Calculated properties

Calculations on a Si(P) center in ADP (H6PNO4) (I-42d) (1 in 4) with DD-RSH-CAM (remark: doubtful: the cell's symmetry or starting geometry may have kept it from a lower structure) yield a largest spin moment on one atom of 0.263 μB.
Calculations on the tetragonal U2O2Te (101) surface (I4/mmm) (3.7 Å film) with vdW-DF2 yield a largest spin moment on one atom of 2.672 μB.